Simulation summary

Formula, Space group, System, Theory, Remark, Result
NaCaLuH6, P-6, ε_biax = +1.6% in the (11-20) plane, r²SCAN, -, energy difference ΔE with respect to the unstrained lattice 1.735 meV per atom; mean biaxial stress (tension positive) 1.870 GPa
Mo2As3, C2/m, "uniaxial [001] strain of +2%, laterally clamped", CHGNet 0.3.0 (machine-learned potential), -, energy difference ΔE with respect to the unstrained lattice 2.546 meV per atom; uniaxial normal stress (compression negative) 2.335 GPa
Pt9AuSn2, P4/mmm, ε_biax = +1% in the (001) plane, HSEsol, doubtful, energy difference ΔE with respect to the unstrained lattice 1.329 meV per atom
trigonal elemental selenium, P3121, +3% uniaxial deformation along [11-20], vdW-DF2, -, energy difference ΔE with respect to the unstrained lattice 0.870 meV per atom; uniaxial normal stress (compression negative) 0.315 GPa
In3GaAsSb3, R3m, +1.6% biaxial (10-10) strain at constant perpendicular cell length, PET-OMat-S (machine-learned potential), -, energy difference ΔE with respect to the unstrained lattice 4.755 meV per atom; mean biaxial stress (tension positive) 1.414 GPa
BaCa2GaO4F, I4/mcm, -2% biaxial strain in the (001) plane, GGA-PBEsol, -, energy difference ΔE with respect to the unstrained lattice 8.050 meV per atom; mean biaxial stress (tension positive) -4.643 GPa
Mg2RuH6, Fm-3m, +2% uniaxial deformation along [111], GGA-PBEsol, -, energy difference ΔE with respect to the unstrained lattice 1.037 meV per atom; uniaxial normal stress (compression negative) 2.632 GPa
Ti5Mg2, C2/m, +2.25% uniaxial deformation along [010], EAM (force field), -, energy difference ΔE with respect to the unstrained lattice 1.250 meV per atom; uniaxial normal stress (compression negative) 0.985 GPa
ordered TaSe0.25S2.75, Pm, ε_biax = -1% in the (010) plane, r2SCAN+D3(BJ), -, energy difference ΔE with respect to the unstrained lattice 1.759 meV per atom; mean biaxial stress (tension positive) -1.441 GPa
MgTaCu4, F-43m, +0.75% biaxial strain in the (001) plane, EAM (force field), -, energy difference ΔE with respect to the unstrained lattice 0.541 meV per atom; mean biaxial stress (tension positive) 0.796 GPa
FeCo3Al2, P4/mmm, "uniaxial [001] strain of +1%, laterally clamped", GGA-PBEsol, -, energy difference ΔE with respect to the unstrained lattice 0.941 meV per atom; uniaxial normal stress (compression negative) 2.873 GPa
CoIn3, P42/mnm, "+2.25% uniaxial strain along [110], other dimensions held", PET-OMat-S (machine-learned potential), -, energy difference ΔE with respect to the unstrained lattice 3.686 meV per atom; uniaxial normal stress (compression negative) 2.411 GPa
SrRhNiBiSb, P4/nmm, strained +4.5% in shear between [100] and [001], GGA-PBEsol, doubtful, energy difference ΔE with respect to the unstrained lattice 4.035 meV per atom
Y2Ru2O7, Fd-3m, -1% uniaxial strain along [001], PET-OMat-S (machine-learned potential), -, energy difference ΔE with respect to the unstrained lattice 0.852 meV per atom; uniaxial normal stress (compression negative) -2.306 GPa
palmierite-type strontium orthovanadate, -, ε_biax = +1% in the (10-10) plane, GGA-PBEsol, -, energy difference ΔE with respect to the unstrained lattice 1.315 meV per atom; mean biaxial stress (tension positive) 1.655 GPa
MoNiAg2Al6, Amm2, -3% uniaxial deformation along [100], PET-MAD-S 1.6 (machine-learned potential), -, energy difference ΔE with respect to the unstrained lattice 7.208 meV per atom; uniaxial normal stress (compression negative) -4.567 GPa
LiMgIr4Sn4, Pmm2, ε_biax = -0.75% in the (001) plane, PET-MAD-S 1.6 (machine-learned potential), -, energy difference ΔE with respect to the unstrained lattice 1.157 meV per atom; mean biaxial stress (tension positive) -1.371 GPa
barium indium oxide, Ima2, +2% uniaxial deformation along [010], GGA-PBEsol, -, energy difference ΔE with respect to the unstrained lattice 1.852 meV per atom; uniaxial normal stress (compression negative) 1.905 GPa
ZrNbSi2Bi2, P4mm, "+2.4% uniaxial strain along [001], other dimensions held", GGA-PBEsol, -, energy difference ΔE with respect to the unstrained lattice 5.957 meV per atom; uniaxial normal stress (compression negative) 3.970 GPa
CsPrCdSe3, Cmcm, ε_biax = -2% in the (001) plane, MACE-MPA-0 (machine-learned potential), -, energy difference ΔE with respect to the unstrained lattice 4.099 meV per atom; mean biaxial stress (tension positive) -0.984 GPa
Cd3Hg2ZnTe6, P3m1, ε_biax = +1.6% in the (0001) plane, r²SCAN, -, energy difference ΔE with respect to the unstrained lattice 3.767 meV per atom; mean biaxial stress (tension positive) 1.159 GPa
Sc5Ge3, P63/mcm, ε_biax = -3% in the (0001) plane, HSE, -, energy difference ΔE with respect to the unstrained lattice 30.74 meV per atom; mean biaxial stress (tension positive) -8.632 GPa
WGaP, C2, ε_biax = +3% in the (001) plane, MACE-MPA-0 (machine-learned potential), -, energy difference ΔE with respect to the unstrained lattice 16.28 meV per atom; mean biaxial stress (tension positive) 6.028 GPa
Zn7S5SeTe, R3m, +1.5% uniaxial strain along [0001], r²SCAN, -, energy difference ΔE with respect to the unstrained lattice 1.589 meV per atom; uniaxial normal stress (compression negative) 1.713 GPa